First-principles data

RPA@r2SCAN gives tetragonal SO2 (P42/mnm, #136) a relative energy E_rel (reference: Aea2 structure) of 1337 meV atom⁻¹.